[HSE] intermetallic Pd2AuZn3 (space group P4/mmm) (remark: without LO-TO splitting): highest Γ-point phonon frequency = 196 1/cm
[GGA-PBEsol] InGa2B2P5 (space group R3m) (remark: without LO-TO splitting): highest Γ-point phonon frequency = 720 1/cm
[PET-OMat-S (machine-learned potential)] Cu3BiSe4 (space group P-43m) (remark: without LO-TO splitting): highest Γ-point phonon frequency = 188 1/cm
[GGA-PBEsol] intermetallic Cd5Al3 (space group P4/mmm) (remark: without LO-TO splitting): highest Γ-point phonon frequency = 199 1/cm
[GGA-PBEsol] intermetallic Sc2ZnIn (space group P4/mmm), sheared by +4.5% between the [100] and [001] axes (remark: without LO-TO splitting): highest Γ-point phonon frequency = 229 1/cm
[HSE] intermetallic TaIrAuNi (space group I-4m2) (remark: without LO-TO splitting): highest Γ-point phonon frequency = 202 1/cm
[GGA-PBEsol] intermetallic TaNbPt3 (space group Cmcm) (remark: without LO-TO splitting): highest Γ-point phonon frequency = 244 1/cm
[SevenNet-l3i5 (machine-learned potential)] LaTiPt2Zn (space group I-4m2), +1.5% biaxial strain in the (100) plane (remark: without LO-TO splitting): highest Γ-point phonon frequency = 198 1/cm